First-principles data

amorphous InGaZnO4 cooled from the melt at 270 K/ps, O atom (neighbours Ga at 1.85 Å (which has 4 O), Ga at 1.89 Å (4 O), In at 2.09 Å (5 O)), quenched structure 6, no defects; r2SCAN ΔSCF (remark: not checked against measurements; a learned potential made the glass); ΔE_B(O 1s) with respect to the pristine-film O average 0.42 eV